Computed values

Task: estimate the r2SCAN meta-GGA result for an ordered alloy with Mg substituting for 1 of 8 Al atoms in aluminum nitride (No. 186) (wurtzite phase, neutral Al7MgN8 cell with P3m1 symmetry, sheared on the (10-10) plane in the [-12-10] direction, all other stresses relaxed to zero).
Answer: normal strain εn across the shear plane at γ = 1.4% 0.0 %, normal strain εn across the shear plane at γ = 3.5% 0.1 %, normal strain εn across the shear plane at γ = 7% 0.4 %, normal strain εn across the shear plane at γ = 10.5% 0.9 %, normal strain εn across the shear plane at γ = 14% 1.4 % and normal strain εn across the shear plane at γ = 17.5% 2.0 %

Q: What does r2SCAN meta-GGA give for the I3 stacking fault, also called T2, on the (0001) plane in zinc(II) oxide (No. 186) (repeat distance 52 Å) (remark: not checked against measurements)?
A: The computed decrease in band gap is 0.051 eV, the valence-band offset relative to the perfect crystal (positive when the edge is higher) is 0.029 eV and the conduction band offset relative to the perfect crystal (positive upward) is -0.021 eV.